DFT results

| Formula | System | Functional | Remark | Result |
|---|---|---|---|---|
| nitrogen on the oxygen site near the interface of a-Al2O3 on a-InGa3Zn2O8 | depth in a-InGa3Zn2O8 = 0.2 Å, relative to interface 1 | TASK | one site in one model; a metastable level in HSE06; the glass itself may hold the carrier; the same calculation in HSE06 missed its lab check | transition level above valence band of amorphous InGa3Zn2O8 (+1/0) 0.39 eV |
| zinc on the hafnium site near the interface of a-HfO2 on a-InGa3Zn2O8 | z = 2.5 Å into a-HfO2 (z = 0 at interface 2), bonding neighbors: 6 O | DFT-r2SCAN | one site in one model; a metastable level in HSE06; includes a wider rearrangement of the stack; involves a charge at which the stack's own anions bond to each other; not converged with the cell's size; the same calculation in HSE06 missed its lab check | transition level above valence band of amorphous InGa3Zn2O8 (0/-1) 1.20 eV |